PBEsol gives GaP (gallium(III) phosphide) [F-43m] (in tension along [110], other stresses relaxed) a true stress at 15% elongation of 13.8 GPa, a true stress at 17.5% elongation of 14.8 GPa, a true stress at 20% elongation of 15.4 GPa, a true stress at 21.2% elongation of 15.5 GPa, a true stress at 22.5% elongation of 15.4 GPa and a true stress at 25% elongation of 14.9 GPa. RPBE predicts that an ordered alloy with Sn on 1 of 8 Ge sites in Ge (germanium) [Fd-3m] (neutral Ge7Sn cell of symmetry P-43m, in tension along [111], other stresses relaxed) has a true stress at 1% elongation of 0.97 GPa, a true stress at 2.5% elongation of 2.42 GPa, a true stress at 5% elongation of 4.61 GPa, a true stress at 7.5% elongation of 6.47 GPa, a true stress at 10% elongation of 8.00 GPa and a true stress at 12.5% elongation of 9.16 GPa.